DFT results

compound  method  bulk modulus [GPa]
langasite-type Ba3Ga3NbO14Si2  r2SCAN meta-GGA  99